Crystal & Space group & Case & Method & Remark & Result & experiment \\
\hline
Heusler SnRu$_2$Ti & - & - & LDA & without LO-TO splitting & highest zone-center phonon 231 cm-1 & - \\
AgCuLa$_2$Ge$_2$ & P-6m2 & - & HISS & - & density of states within about 0.2 eV of the Fermi level 0.154 states/eV per atom & - \\
HfPdCuSi2 & I-4m2 & - & PBEsol & - & bulk modulus 174 GPa & - \\
AgGa3As2Te2 & P-4m2 & - & r2SCAN & - & formation energy -0.36 eV/atom & - \\
Al$_2$In$_3$Sb$_2$As$_3$ & R3m & +2% uniaxial strain parallel to [1-100] & PBEsol & - & lowest optical phonon at the zone centre (negative if imaginary) 27.67 cm⁻¹ & - \\
Al$_3$CuTi$_2$ & R-3m & biaxially strained by +1.5% in the (11-20) plane & r2SCAN & - & magnetic moment 0.31 μB/atom & - \\
Rb2K2Sr3CaSb4 & Fmm2 & - & SG4 & doubtful & mean electronic relative permittivity 6.376; long-wavelength refractive index (mean over directions) 2.525 & - \\
InRh$_2$Fe & P4/mmm & at a pressure of 6 GPa & HSE06 & - & magnetic moment 1.28 μB/atom & - \\
SnSi$_2$ & C2/m & - & HSE06 & - & calculated band gap 0.79 eV & - \\
ordered CdSe$_{0.75}$Te$_{0.25}$ & Pm & - & HSE06 & - & mean distance from Se to its 4 nearest neighbours 2.675 Å & - \\
WRuAg2 & Ama2 & - & r2SCAN & - & formation energy 0.58 eV/atom & - \\
SnBa$_2$SbO$_6$ & Fm-3m & - & r2SCAN & - & volume 14.7 Å³/atom & - \\
AlY$_3$Mg$_2$ & P-3m1 & - & r2SCAN+SOC & - & volume 26.0 Å³/atom & - \\
ZrScLaMgO & Pmmm & - & HSE06 & - & calculated band gap 0.00 eV & - \\
Ca2Mg3Ag & R-3m & - & r2SCAN & - & density 2.773 g/cm³; mean distance to the nearest neighbour 3.180 Å; lattice constant a 6.065 Å; lattice constant c 14.72 Å; mean distance from the Ag site to its 6 nearest neighbours 3.013 Å & - \\
ordered In$_{0.75}$Ga$_{0.25}$Sb & Pmm2 & - & r2SCAN & - & formation energy -0.23 eV/atom & - \\
ordered Mg$_{0.5}$Zn$_{0.5}$O & P-4m2 & biaxially strained by -3% in the (001) plane & PBEsol & - & calculated band gap 1.61 eV & Mg0.5Zn0.5O (alloy): band gap = 4.5 eV (film, metastable solid solution) \\
Mn$_4$Ce$_4$SiGe$_3$ & I4mm & at a pressure of 5 GPa & HSE06 & - & density of states within about 0.4 eV of the Fermi level 0.707 states/eV per atom & - \\
CuZn$_3$ & I4/mmm & in the Au$_3$Cu lattice & HSE06 & - & density of states within about 0.2 eV of the Fermi level 0.298 states/eV per atom; mean Fermi velocity 12.39 10⁵ m/s & - \\
NiAuPb2 & P-3m1 & -1.2% biaxial strain in the (10-10) plane & HSE06 & - & density of states within about 0.2 eV of the Fermi level 0.440 states/eV per atom; mean Fermi velocity 8.963 10⁵ m/s; energy relative to the unstrained cell 0.647 meV/atom; mean in-plane stress, positive in tension -0.686 GPa & - \\
Al$_3$PAsSb & P3m1 & biaxially strained by +0.8% in the (11-20) plane & PET-OMat-S (machine-learned potential) & - & mean lattice thermal conductivity at 300 K 24.44 W/(m K); lattice thermal conductivity across the c axis at 300 K 28.40 W/(m K); lattice thermal conductivity along the c axis at 300 K 16.52 W/(m K); mean lattice thermal conductivity at 300 K with a single isotope of each element 24.74 W/(m K) & - \\
Ag$_3$NaBr$_3$I & Cm & - & r2SCAN & - & mean distance from Ag to its 4 nearest neighbours 2.744 Å; mean distance from Na to its 4 nearest neighbours 2.889 Å & - \\
NaCd2AlSe3S & Cm & - & MACE-MPA-0+D3(BJ) (machine-learned potential) & - & volume 26.2 Å³/atom & - \\
WTi$_6$O$_{12}$ & R-3 & - & MACE-MPA-0 (machine-learned potential) & without LO-TO splitting & highest zone-center phonon 547 cm-1 & - \\
InV$_4$SiC$_2$ & P-6m2 & - & PBEsol & - & formation energy -0.53 eV/atom & - \\
La2Ag5PtAl4 & Cmmm & - & r2SCAN & - & density 7.763 g/cm³; mean distance to the nearest neighbour 2.741 Å; lattice constant a 5.873 Å; lattice constant b 9.741 Å; lattice constant c 8.376 Å; mean distance from Ag to its 8 nearest neighbours 2.789 Å & - \\
Al$_6$IrCo$_2$Ti$_3$ & Cmmm & - & PET-OMat-S (machine-learned potential) & - & bulk modulus 134 GPa & - \\
SiCN$_2$ & Pmn2$_1$ & biaxially strained by +1% in the (001) plane & HSE06 & - & calculated band gap 2.79 eV & - \\
silver hexafluoroantimonate(V) & R-3 & at a pressure of 12 GPa & HISS & without LO-TO splitting & highest zone-center phonon 717 cm-1 & - \\
NiTaSb & P6$_3$/mmc & - & r2SCAN+rVV10 & - & volume 16.0 Å³/atom & - \\
2H-CuScO$_2$ & P6$_3$/mmc & -3% uniaxial strain parallel to [1-100] & LDA & - & energy relative to the unstrained cell 6.608 meV/atom; uniaxial stress, positive in tension -5.736 GPa & - \\
PGaSO$_6$ & P312 & - & r2SCAN & - & lowest optical phonon at the zone centre (negative if imaginary) -431.6 cm⁻¹ & - \\